Calculated properties

Mo(110), with half a layer of O in threefold hollows (2×1), Cl atom (bonded to 3 Mo of the surface) of the adsorbed product of the step HfCl4 → HfCl3* + Cl*, coverage 0.89 per nm² by RPBE ΔSCF on r²SCAN+rVV10 geometries (remark: its lab check passed, but had no case like this; the product may have lower forms) => binding energy Eb of the chlorine 2p3/2 level with respect to the Fermi energy after calibration to one experimental line 199.01 eV
bare Si(100), with buckled dimers (p(2×2)), Cl atom (bonded to Si, and to Si of the surface) of intact adsorbed SiMe3Cl, coverage 0.85 per nm² by PBEsol ΔSCF on r²SCAN+rVV10 geometries (remark: its lab check passed, but had no case like this; at best metastable, as a reacted form is lower) => Cl 2p3/2 XPS binding energy referred to the vacuum level of the surface before adsorption and calibrated to a single measured peak 205.37 eV
amorphous Si3N4 bearing 4.3 NH2 groups and 4.3 NH groups per square nanometer, Cl atom (no bond to the surface; accepting 3 H bonds from N) of reacted HCl (split into Cl (with no bond to the surface) and H (on N)), areal coverage of 0.86 per square nanometer by PBEsol ΔSCF on r²SCAN+rVV10 geometries (remark: its lab check passed, but had no case like this; one small patch, and a learned potential made the glass; the surface is metastable, as it has a lower form; other products may be lower) => Cl 2p3/2 XPS binding energy referred to the vacuum level of the surface before adsorption and calibrated to a single measured peak 201.01 eV
bare monoclinic HfO2(-111), Cl atom (bonded to B, and to Hf of the surface; one of 2 alike) of intact adsorbed BCl3, coverage 0.76 per nm² by PBEsol ΔSCF on r²SCAN+rVV10 geometries (remark: its lab check passed, but had no case like this) => Cl 2p3/2 XPS binding energy referred to the vacuum level of the surface before adsorption and calibrated to a single measured peak 204.21 eV